{"compound": "BaMnWO6", "space_group": "P312", "method": "HSE06", "lowest optical phonon at the zone centre (negative if imaginary) [cm⁻¹]": 73.51}
{"compound": "B8P5Sb3", "space_group": "Pm", "method": "r2SCAN", "lowest optical phonon at the zone centre (negative if imaginary) [cm⁻¹]": 91.71}
{"compound": "magnesium silicide (Mg2Si)", "space_group": "Fm-3m", "system": "+2% biaxial (111) strain at constant perpendicular cell length", "method": "r2SCAN", "lowest optical phonon at the zone centre (negative if imaginary) [cm⁻¹]": 251.4}
{"compound": "Bi5SbWO12", "space_group": "P1", "method": "PBEsol", "lowest optical phonon at the zone centre (negative if imaginary) [cm⁻¹]": 63.57, "mean electronic relative permittivity": 6.971, "long-wavelength refractive index (mean over directions)": 2.640}
{"compound": "rock-salt MgSe", "space_group": "Fm-3m", "system": "+1.2% uniaxial strain along [001]", "method": "r2SCAN", "lowest optical phonon at the zone centre (negative if imaginary) [cm⁻¹]": 157.2, "mean electronic relative permittivity": 5.759, "long-wavelength refractive index (mean over directions)": 2.400, "birefringence (extraordinary less ordinary index)": 0.008, "expt.": "unstrained MgSe (rock salt, Fm-3m): refractive index = 2.44 (at 589 nm); unstrained MgSe (rock-salt, Fm-3m): electronic permittivity = 5.95"}
{"compound": "LaCdAsO", "space_group": "P4/nmm", "system": "on the lattice of LaZnAsO", "method": "SevenNet-0 (machine-learned potential)", "lowest optical phonon at the zone centre (negative if imaginary) [cm⁻¹]": 52.68}
{"compound": "TiZnIn2", "space_group": "P4/mmm", "method": "PET-OMat-S (machine-learned potential)", "lowest optical phonon at the zone centre (negative if imaginary) [cm⁻¹]": 93.70}
{"compound": "tungsten(VI) oxide (WO3)", "space_group": "P21/c", "method": "PET-OMat-S (machine-learned potential)", "remark": "doubtful", "lowest optical phonon at the zone centre (negative if imaginary) [cm⁻¹]": -143.2}
{"compound": "2H-tungsten diselenide", "space_group": "P63/mmc", "system": "shear strain of +4.5% between the [11-20] and [0001] directions", "method": "LDA", "lowest optical phonon at the zone centre (negative if imaginary) [cm⁻¹]": 19.34}
{"compound": "Ag2Ga2STe3", "space_group": "C2", "method": "PET-MAD-S 1.6 (machine-learned potential)", "lowest optical phonon at the zone centre (negative if imaginary) [cm⁻¹]": 27.46}
{"compound": "GaBiTe2", "space_group": "R-3m", "method": "PET-OMat-S (machine-learned potential)", "lowest optical phonon at the zone centre (negative if imaginary) [cm⁻¹]": 14.82}
{"compound": "Ba2IrZnO6", "space_group": "Fm-3m", "system": "P = 3 GPa", "method": "HSE06", "remark": "not the ground state", "lowest optical phonon at the zone centre (negative if imaginary) [cm⁻¹]": 119.5}